First-principles data

Formula & Space group & Case & Functional & Remark & Surface energy [J/m2] & observed \\
\hline
trigonal TaNbC & P3m1 & (11$\bar{2}$0) slab, 7.8 Å thick film & LDA & doubtful: it includes the strain energy of another functional's geometry & 3.61 & - \\
orthorhombic Sn$_{4}$Pt & Ccce & (001) slab, 9.8 Å thick film & PBEsol & doubtful: it includes the strain energy of another functional's geometry & 0.80 & - \\
zinc-blende cadmium(II) telluride & F$\bar{4}$3m & (110) slab, 9.4 Å thick film & PBE & - & 0.20 & - \\
rutile (titanium(IV) oxide) & - & (001) slab, 8.8 Å thick film & r²SCAN & doubtful: it includes the strain energy of another functional's geometry & 1.41 & TiO2 (rutile, P42/mnm): mean surface energy 2.2 J/m² (surface enthalpy) \\
trigonal AlTi$_{3}$N$_{4}$ & P3m1 & (11$\bar{2}$0) slab, 4.8 Å thick film & PBEsol & - & 1.70 & - \\
HfZrO4 & Pmmn & (100) surface, 7.2 Å film & r²SCAN+D3(BJ) & - & 1.46 & - \\
α-germanium(II) telluride & - & (11$\bar{2}$0) slab, 8.4 Å thick film & PW91 & - & 0.21 & - \\
monoclinic PdPtSi$_{2}$ & P2$_{1}$/m & (010) slab, 7.1 Å thick film & PET-MAD-S 1.6 (machine-learned potential) & - & 1.51 & - \\
rhombohedral In$_{2}$AsSb & R$\bar{3}$m & (11$\bar{2}$0) slab, 8.3 Å thick film & LDA & doubtful: it includes the strain energy of another functional's geometry & 0.63 & - \\
cubic cadmium monoxide (CdO) & Fm$\bar{3}$m & (110) slab, 6.8 Å thick film & LDA & - & 1.76 & CdO (Fm-3m): mean surface energy 0.5 J/m² (rough surface enthalpy from heat of dissolution of powder, heat of solution calorimetry) \\
ilmenite cadmium metatitanate & R$\bar{3}$ & (10$\bar{1}$1) slab, 13.0 Å thick film & r²SCAN & - & 1.21 & - \\
tetragonal TaSiAs & P4/nmm & (100) slab, 8.7 Å thick film & PET-OMat-S (machine-learned potential) & - & 1.93 & - \\